DFT results

Formula; Symmetry; Case; Theory; Remark; Upper limit of the stable charge-state range [e]; Minimum stable charge state [e]
ferroelectric lithium niobate; R3c; iridium on the niobium site; HSE06; a further charge may be stable; 4; -2